With r²SCAN, we obtain for a (1 0 0) slab of tetragonal CaRuAsF (P4/nmm) (8.1 Å film) a surface energy of 1.3 J/m2.
With GGA-PBEsol, we obtain for a (0 1 0) slab of orthorhombic intermetallic YNiGa (Pnma) (6.4 Å film) a surface energy of 1.6 J/m2.
Calculations on a (1 0 0) slab of tetragonal intermetallic ZrPd3 (I4/mmm) (5.9 Å film) with HSE (remark: doubtful: it includes the strain energy of another functional's geometry) yield a surface energy of 1.9 J/m2.
Calculations on a (1 0 0) slab of tetragonal intermetallic Ti3Bi (I4/mcm) (10.7 Å film) with BEEF-vdW (remark: doubtful: it includes the strain energy of another functional's geometry) yield a surface energy of 1.1 J/m2.
With GGA-PBEsol, we obtain for a (1 0 0) slab of tetragonal LaPt2B2C (I4/mmm) (3.8 Å film) a surface energy of 1.8 J/m2.
With SCAN+rVV10, we obtain for a (1 0 0) slab of monoclinic titanium tungsten oxide (TiWO3) (C2/m) (5.2 Å film) (remark: doubtful: it includes the strain energy of another functional's geometry) a surface energy of 1.5 J/m2.
With DFT-LDA, we obtain for the (100) surface of Cd2SSe (Pmmn) (5.8 Å film) (remark: doubtful: it includes the strain energy of another functional's geometry) a surface energy of 1.0 J/m2.
With rMS-RPBEl, we obtain for the (110) surface of CuGaOS (P21/c) (8.9 Å film) (remark: doubtful: it includes the strain energy of another functional's geometry) a surface energy of 0.2 J/m2.
Calculations on a (0 1 0) slab of monoclinic ordered W0.5Mo0.5Si0.5Ge1.5 (Cm) (9.8 Å film) with HSEsol (remark: doubtful: it includes the strain energy of another functional's geometry) yield a surface energy of 2.7 J/m2.
Calculations on the (110) surface of Sc3Au2Cu (P4/mmm) (9.4 Å film) with PET-OMat-S (machine-learned potential) yield a surface energy of 1.1 J/m2.
With r²SCAN, we obtain for a (1 0 0) slab of orthorhombic Zr2CSi (Pmn21) (9.6 Å film) (remark: doubtful: it includes the strain energy of another functional's geometry) a surface energy of 1.5 J/m2.
Calculations on the (11-20) surface of Nb4GaC2P (P-6m2) (8.0 Å film) with r²SCAN yield a surface energy of 2.6 J/m2.